We ran PBEsol on HSE06 geometries on interstitial Si in diamond cubic Si (Fd-3m) (charge +1, spin 1/2, about C3v symmetry, nucleus: Si with 5 Si at 2.35 to 2.47 Å, 2.41 Å from the atom with the most spin, mean of 3 alike) (remark: this charge is never the stable one) and found that its spin density integrated over the atom's Voronoi cell is 0.037 electrons.